compound; functional; distance to the nearest Hf atom (at its lowest site) [Å]; height above the clean surface's outermost atom (at its lowest site) [Å]; magnitude of its Hirshfeld spin moment (at its lowest site) [μB]; energy in the hcp hollow less that in the fcc hollow [eV]
lone Cu ad-atom on Hf(0001); PBEsol; 2.64; 1.89; 0.00; 0.039